Computed values

In2Sb (P63/mmc); r²SCAN (remark: without LO-TO splitting); highest optical phonon frequency at Γ: 110 cm⁻¹
Hf2TaSe4Te2 (P3m1), +1% uniaxial strain along [1-100]; HSEsol+SOC; electronic density of states near the Fermi level (within about 0.2 eV): 0.307 states/eV per atom
Ga3AlPt4Ge4 (P-43m); CHGNet 0.3.0 (machine-learned potential) (remark: without LO-TO splitting); highest optical phonon frequency at Γ: 167 cm⁻¹
3R-WS2 (R3m), +3.6% uniaxial strain along [11-20], other dimensions held; LDA; calculated band gap: 0.8 eV; vs experiment: unstrained WS2 (3R, R3m): optical gap 2.07 eV
ordered Ge0.125Si0.875 (Cm), -0.8% (001) biaxial strain; GFN1-xTB (tight binding) (remark: without LO-TO splitting); highest optical phonon frequency at Γ: 452 cm⁻¹
AuPbSnI7 (P1); TPSS (remark: doubtful: it includes the strain energy of another functional's geometry); E_form: -0.5 eV atom⁻¹
Mg2RbCsCl6 (Fm-3m); LDA; S-wave velocity of the polycrystalline material: 2.694 km s⁻¹; ΘD (elastic): 309.8 K
PdPt7Ge2 (Cm); PBEsol+SOC (remark: doubtful); electronic density of states near the Fermi level (within about 0.2 eV): 0.646 states/eV per atom
ScPSe3 (P21/m); GGA-PBEsol; S-wave velocity of the polycrystalline material: 1.943 km s⁻¹; ΘD (elastic): 229.5 K
GaIn4N5 (Imm2); GGA-PBEsol; V/N: 15 A^3/atom
TaZrC (R3m); SevenNet-l3i5 (machine-learned potential); V/N: 16 A^3/atom
Ag2LaZn (R-3m); GGA-PBEsol; D_calc: 7.995 g/cm^3; mean NN distance: 2.802 Å; lattice constant a: 4.570 Å; unit-cell edge length c: 14.47 Å; mean distance d_avg of the 6 nearest atoms from the Zn site: 2.716 Å
tricopper silicide (Pm-3m), lattice parameters set to Ni3Si values; vdW-DF-cx; electronic density of states near the Fermi level (within about 0.2 eV): 0.250 states/eV per atom; mean Fermi speed: 10.26 10⁵ m/s
BiTl2OF5 (I4mm); HSE; D_calc: 6.313 g/cm^3; mean NN distance: 2.226 Å; lattice constant a: 6.207 Å; mean distance d_avg of the 12 nearest atoms from the Tl site: 3.277 Å
D022 Pt3V (I4/mmm), ε_[110] = -0.75%, uniaxial; GGA-PBEsol; electronic density of states near the Fermi level (within about 0.2 eV): 0.926 states/eV per atom; mean Fermi speed: 3.123 10⁵ m/s; spin polarization near the Fermi level: 25.95 %; largest on-site spin moment: 0.520 Bohr magnetons; strain-induced change in total energy: 0.877 meV atom⁻¹; uniaxial stress σ (positive in tension): -2.832 GPa; vs experiment: unstrained Pt3V (phase not stated): ordered moment 1 μB (for V, 1.7 K, atomically ordered)
Cd2ZnS2Te (Imm2); GGA-PBEsol; E_form: -0.5 eV atom⁻¹
GaPdNb (P-6m2); GGA-PBEsol; E_form: -0.5 eV atom⁻¹
BiAuLaNa (F-43m); WC; E_form: -0.6 eV atom⁻¹
Cu3Ta4 (P6/mmm); GGA-PBEsol; stiffness matrix element C33: 407.3 GPa; stiffness matrix element C44: 77.08 GPa; Voigt-Reuss-Hill Poisson ratio ν_VRH: 0.302; isotropic aggregate VP: 4.746 km s⁻¹; S-wave velocity of the polycrystalline material: 2.526 km s⁻¹; ΘD (elastic): 341.7 K
BiScSr2O6 (I4/m); GGA-PBEsol; CBM effective mass: 0.53 mₑ
NbV2Au9 (P-3m1); HSE; electronic density of states near the Fermi level (within about 0.4 eV): 0.415 states/eV per atom; spin polarization near the Fermi level: 7.25 %; largest on-site spin moment: 2.737 Bohr magnetons
TiWTa2 (Fm-3m); GGA-PBEsol (remark: doubtful); mean Fermi speed: 4.721 10⁵ m/s
Pd2Pt (Cmcm); GGA-PBEsol; electronic density of states near the Fermi level (within about 0.2 eV): 1.909 states/eV per atom
Ga4P2BiSb (P-4m2); HISS; CBM effective mass: 0.07 mₑ
CSi7 (R3); GGA-PBEsol (remark: doubtful: the cells may differ in a second way, such as a distortion that only some of them made, so their differences needn't come from the stated change); V/N: 15 A^3/atom
SnCu2MgS4 (P-42m); LAK; calculated Eg^dir: 0.674 eV; vs experiment: SnCu2MgS4 (I-42m): band gap 1.6 eV
IrRu5CrTi (Amm2); TM; V/N: 14 A^3/atom
Sb2S2Te (R3m); r2SCAN+rVV10; lattice constant a: 4.027 Å; unit-cell edge length c: 28.70 Å; D_calc: 5.381 g/cm^3; mean NN distance: 2.828 Å
Sn2BeMgP4 (I-4); GGA-PBEsol; bulk modulus K: 69 GPa
Li3Pt (Pmmm); MACE-MPA-0 (machine-learned potential); V/N: 15 A^3/atom
Zn2GeSiBiSb3 (P1); GGA-PBEsol; E_form: 0.1 eV atom⁻¹
Ge2Si2C (R3m), +2.4% biaxial strain in the (0001) plane; r²SCAN; (0001) out-of-plane strain: -0.844 %